Computed values

monoclinic HgZn₇Se₄S₄ [Pm] | PBE+D3(BJ) (remark: doubtful: it includes the strain energy of another functional's geometry) | energy of mixing ΔE_mix (reference states: HgZn₇S₈ and HgZn₇Se₈, both in space group Pm): 4.073 meV atom⁻¹